First-principles data

At the GGA-PBE level, cubic platinum in Fm-3m, No. 225 ((001) biaxial strain, ε∥ = +3%, ε⊥ = 0) shows a basal-plane ρλ of 3.823 10⁻¹⁶ Ω m², a ρλ figure of merit for c-axis transport of 3.713 10⁻¹⁶ Ω m², an energy relative to the unstrained structure of 41.35 meV/atom and an average in-plane normal stress (+ tensile, − compressive) of 13.08 GPa.
At the r²SCAN level, α-zirconium (under 6 GPa pressure) shows a basal-plane ρλ of 16.14 10⁻¹⁶ Ω m² and a ρλ figure of merit for c-axis transport of 10.52 10⁻¹⁶ Ω m².
At the r²SCAN level, tetragonal intermetallic Ta3Ru2W in P4/mmm, No. 123 shows a basal-plane ρλ of 11.20 10⁻¹⁶ Ω m², a ρλ figure of merit for c-axis transport of 28.41 10⁻¹⁶ Ω m², a Voigt-Reuss-Hill Poisson ratio ν_VRH of 0.337, a longitudinal wave velocity of the polycrystalline aggregate of 4.967 km s⁻¹, an isotropic aggregate VS of 2.461 km s⁻¹ and a Debye temperature from elastic constants of 325.7 K.
At the r²SCAN level, rhombohedral MoSiC2 in R3m, No. 160 shows a basal-plane ρλ of 15.40 10⁻¹⁶ Ω m² and a ρλ figure of merit for c-axis transport of 55.62 10⁻¹⁶ Ω m².
At the r²SCAN level, hcp Cd in P63/mmc shows a basal-plane ρλ of 13.22 10⁻¹⁶ Ω m² and a ρλ figure of merit for c-axis transport of 11.62 10⁻¹⁶ Ω m².
According to GGA-PBEsol, tetragonal intermetallic TiTaNb2 in P4mm, No. 99 (in the TiTaMo2 lattice) has a basal-plane ρλ of 4.087 10⁻¹⁶ Ω m² and a ρλ figure of merit for c-axis transport of 5.466 10⁻¹⁶ Ω m².
At the r²SCAN level, fcc Ir in Fm-3m (+3% biaxial strain in the (001) plane, other dimensions held) shows a basal-plane ρλ of 3.799 10⁻¹⁶ Ω m², a ρλ figure of merit for c-axis transport of 4.067 10⁻¹⁶ Ω m², an energy relative to the unstrained structure of 63.45 meV/atom and an average in-plane normal stress (+ tensile, − compressive) of 22.12 GPa.
According to GGA-PBEsol, trigonal BV2 in P-3m1, No. 164 (in the CV2 lattice) has a basal-plane ρλ of 7.120 10⁻¹⁶ Ω m² and a ρλ figure of merit for c-axis transport of 14.66 10⁻¹⁶ Ω m².
At the r²SCAN level, tetragonal intermetallic MoPd3 in I4/mmm, No. 139 (in the NbPd3 lattice) shows a basal-plane ρλ of 7.537 10⁻¹⁶ Ω m² and a ρλ figure of merit for c-axis transport of 26.45 10⁻¹⁶ Ω m².
According to r²SCAN, rocksalt tin monoarsenide in Fm-3m, No. 225 (+1% uniaxial strain parallel to [001]) has a basal-plane ρλ of 9.649 10⁻¹⁶ Ω m², a ρλ figure of merit for c-axis transport of 9.585 10⁻¹⁶ Ω m², an energy relative to the unstrained structure of 1.123 meV/atom and an axial stress under uniaxial loading (tensile positive) of 1.402 GPa.
According to GGA-PBEsol, hexagonal tantalum tungsten nitride TaW2N3 in P-6m2, No. 187 has a basal-plane ρλ of 7.191 10⁻¹⁶ Ω m², a ρλ figure of merit for c-axis transport of 10.10 10⁻¹⁶ Ω m², a Voigt-Reuss-Hill Poisson ratio ν_VRH of 0.288, a longitudinal wave velocity of the polycrystalline aggregate of 6.365 km s⁻¹, an isotropic aggregate VS of 3.475 km s⁻¹ and a Debye temperature from elastic constants of 531.2 K.
According to r²SCAN, tetragonal vanadium tungsten silicide VWSi4 in P4/mmm, No. 123 has a basal-plane ρλ of 16.16 10⁻¹⁶ Ω m², a ρλ figure of merit for c-axis transport of 30.58 10⁻¹⁶ Ω m², a Voigt-Reuss-Hill Poisson ratio ν_VRH of 0.162, a longitudinal wave velocity of the polycrystalline aggregate of 7.834 km s⁻¹, an isotropic aggregate VS of 4.977 km s⁻¹ and a Debye temperature from elastic constants of 693.2 K.
According to PBE+rVV10L, AlB2-type niobium diboride in P6/mmm, No. 191 has a basal-plane ρλ of 6.097 10⁻¹⁶ Ω m² and a ρλ figure of merit for c-axis transport of 5.911 10⁻¹⁶ Ω m².
At the r²SCAN level, Mo2CAl in P-6m2 (on the lattice of Mo2CSi) shows a basal-plane ρλ of 8.961 10⁻¹⁶ Ω m² and a ρλ figure of merit for c-axis transport of 21.71 10⁻¹⁶ Ω m².
According to GGA-PBEsol, tetragonal ordered PtGe0.5Si0.5 in P4/mmm, No. 123 has a basal-plane ρλ of 8.776 10⁻¹⁶ Ω m² and a ρλ figure of merit for c-axis transport of 7.955 10⁻¹⁶ Ω m².
According to r²SCAN, trigonal hafnium tantalum carbide HfTaC in P3m1, No. 156 has a basal-plane ρλ of 9.398 10⁻¹⁶ Ω m² and a ρλ figure of merit for c-axis transport of 8.165 10⁻¹⁶ Ω m².